Calculated properties

When Si3Ge (P-4m2) with Al on 1.04% of the Si sites (3.8×10²⁰ cm⁻³) (ordered alloy, periodic array of neutral dopants, site beside 2 Si and 2 Ge, at the undoped r2SCAN lattice, site symmetry mm2) is calculated with r2SCAN (remark: not checked against measurements; another form is close in energy, and other methods may prefer it), the c-axis lattice strain upon cell relaxation is 0.088 %, the strain ⊥ c expected on cell optimisation is 0.051 %, the linear lattice strain per unit dopant concentration is 1.68 Å^3 and the calculated shift in band-gap energy when only the dopants' lattice strain is included is 0.002 eV.